Within LAK, MgCuPCl (space group #25) (under uniaxial strain of +1.5% in the [100] direction, other dimensions fixed) is found to have an electronic density of states near the Fermi level (within about 0.2 eV) of 0.233 states/eV per atom and an average Fermi velocity of 4.842 10⁵ m/s.
Zn₂RuPt (space group #123) (at 2 GPa) was studied in r²SCAN, where its electronic density of states near the Fermi level (within about 0.2 eV) equals 0.802 states/eV per atom.
Within PBEsol, Fe₅CoPtNi (space group #123) (under uniaxial strain of +1.6% in the [010] direction, other dimensions fixed) is found to have an electronic density of states near the Fermi level (within about 0.2 eV) of 0.997 states/eV per atom, a spin polarisation in the vicinity of the Fermi level of -48.15 %, a maximum site-projected spin moment of 2.638 Bohr magnetons, an E_strain of 1.605 meV atom⁻¹ and a uniaxial tensile stress (negative in compression) of 3.536 GPa.
Within PBEsol, PdCuAuAl (space group #216) (at 5 GPa) is found to have an electronic density of states near the Fermi level (within about 0.2 eV) of 0.310 states/eV per atom and an average Fermi velocity of 11.18 10⁵ m/s.
CsCl-type NiMn was studied in RPBE, where its electronic density of states near the Fermi level (within about 0.2 eV) equals 0.729 states/eV per atom, its average Fermi velocity equals 3.792 10⁵ m/s, its spin polarisation in the vicinity of the Fermi level equals -50.18 % and its maximum site-projected spin moment equals 3.564 Bohr magnetons.
Within PBE, a sheet of HfNbS4 (-1% biaxial strain in its plane) is found to have an electronic density of states near the Fermi level (within about 0.2 eV) of 0.355 states/eV per atom.
MgFeO₃ (space group #148) was studied in LDA, where its electronic density of states near the Fermi level (within about 0.2 eV) equals 0.578 states/eV per atom, its spin polarisation in the vicinity of the Fermi level equals -100 % and its maximum site-projected spin moment equals 1.731 Bohr magnetons.
Within PBE, MnFeCo2Ni4 (space group Pmm2) (-2% uniaxial strain along [100]) is found to have an electronic density of states near the Fermi level (within about 0.2 eV) of 1.002 states/eV per atom, a spin polarisation in the vicinity of the Fermi level of -26.85 %, a maximum site-projected spin moment of 3.023 Bohr magnetons, an E_strain of 2.154 meV atom⁻¹ and a uniaxial tensile stress (negative in compression) of -2.527 GPa.
Within revTPSS, HfAgGa₂ (space group #123) (+3% (001) biaxial strain) (remark: doubtful) is found to have an electronic density of states near the Fermi level (within about 0.2 eV) of 0.341 states/eV per atom.
Within RPBE, Ta2W3Mo (space group Cmm2) is found to have an electronic density of states near the Fermi level (within about 0.2 eV) of 0.502 states/eV per atom.
CaGaN (space group #129) (under biaxial strain of +1.6% in the (001) plane, other dimensions fixed) was studied in PBE, where its electronic density of states near the Fermi level (within about 0.2 eV) equals 0.148 states/eV per atom.
Within PBE+D3(BJ), InGaAsSb (space group #160) (under biaxial strain of +2% in the (0001) plane, other dimensions fixed) is found to have an electronic density of states near the Fermi level (within about 0.2 eV) of 0.093 states/eV per atom.
NbCrGe (space group #189) was studied in TPSS, where its electronic density of states near the Fermi level (within about 0.2 eV) equals 0.562 states/eV per atom.
In₃AsSb₂ (space group #139) was studied in PBEsol (remark: doubtful: the k-mesh, or the interpolation on it, may be too coarse), where its electronic density of states near the Fermi level (within about 0.2 eV) equals 0.594 states/eV per atom.
Within LAK, fcc In is found to have an electronic density of states near the Fermi level (within about 0.2 eV) of 0.427 states/eV per atom and an average Fermi velocity of 15.13 10⁵ m/s.
Within LDA, AuBSi (space group #194) (using the AgBSi cell parameters) is found to have an electronic density of states near the Fermi level (within about 0.2 eV) of 0.163 states/eV per atom.